Simulation summary

HSE06 run on SrLaPrCo2ThO8 (space group Pma2) finished: formation energy = -2.89 eV/atom